Simulation summary

CaMgAuIn, slab model of the (110) surface, approximately 12 Å thick, indexed in the unit cell of the ordered structure; PBEsol; density of states within about 0.2 eV of the Fermi energy: 0.559 states/eV per atom
La₂PtSe (space group P6₃/mmc), (11-20)-oriented surface, 8.2-Å-thick slab; vdW-DF2; density of states within about 0.2 eV of the Fermi energy: 0.512 states/eV per atom
Ag6Cu (space group R-3m), (11-20) surface, 5.7 Å film; HISS; density of states within about 0.2 eV of the Fermi energy: 0.264 states/eV per atom
Ba₂SrMg (space group P4/mmm); LDA; density of states within about 0.2 eV of the Fermi energy: 1.255 states/eV per atom; ⟨v_F⟩: 2.485 10⁵ m/s
Mg₃Ir₂CuIn₃ (space group P-62m), (10-10)-oriented surface, 13.2-Å-thick slab; PBEsol (remark: doubtful); density of states within about 0.2 eV of the Fermi energy: 0.408 states/eV per atom
Pd₂Cu₂Sn (space group C2/m); optB88-vdW; density of states within about 0.2 eV of the Fermi energy: 0.380 states/eV per atom
NbCo (space group Pnma), (001)-oriented surface, 7.5-Å-thick slab; HISS; density of states within about 0.2 eV of the Fermi energy: 0.628 states/eV per atom
CaMnFeSi₂ (space group I-4m2); HSE06; density of states within about 0.2 eV of the Fermi energy: 0.478 states/eV per atom; spin polarisation near the Fermi level: -17.45 %; largest local spin magnetic moment μ_spin: 3.516 μ_B
HfAuAl (space group P63/mmc), (11-20) surface, 4.4 Å film; SCAN+rVV10; density of states within about 0.2 eV of the Fermi energy: 0.758 states/eV per atom
Pd₃Ni₃Ge₂Si (space group P-62m), (10-10)-oriented surface, 21.5-Å-thick slab; PBEsol; density of states within about 0.2 eV of the Fermi energy: 0.322 states/eV per atom
IrNi₅ (space group P-62m), (10-10)-oriented surface, 3.8-Å-thick slab; HSE06; density of states within about 0.2 eV of the Fermi energy: 0.300 states/eV per atom; spin polarisation near the Fermi level: -8.24 %; largest local spin magnetic moment μ_spin: 1.139 μ_B
Sc6Sn2Si (space group P-62m), (10-10) surface, 19.9 Å film; PBEsol; density of states within about 0.2 eV of the Fermi energy: 1.552 states/eV per atom
ScZrSi (space group P4/nmm), (100) surface, 12.0 Å film; r2SCAN; density of states within about 0.2 eV of the Fermi energy: 0.867 states/eV per atom
IrGaGe₂ (space group Cmcm), (110)-oriented surface, 3.6-Å-thick slab; BLYP (remark: doubtful); density of states within about 0.2 eV of the Fermi energy: 0.347 states/eV per atom
La2AlSi (space group P21/m); LDA; density of states within about 0.2 eV of the Fermi energy: 0.916 states/eV per atom
Ag₈In₃ (space group C2/m), (100)-oriented surface, 9.0-Å-thick slab; HSE06 (remark: doubtful); density of states within about 0.2 eV of the Fermi energy: 0.364 states/eV per atom